Calculated properties

| compound | case | theory | remark | energetically favored charge state with the Fermi level at the top of the valence band of amorphous ZrO₂ [e] | q at EF = E_CBM of amorphous ZrO₂ [e] |
|---|---|---|---|---|---|
| an O vacancy with added H near the interface of amorphous ZrO2 on amorphous Al2O3 | 0.1 Å into the amorphous Al2O3 from interface 1 | HISS | one site in one model; shallow levels aren't counted; the passivant doesn't stay bonded at the defect; the defect moves or rebonds away from this site; includes a wider rearrangement of the stack | 3 | -1 |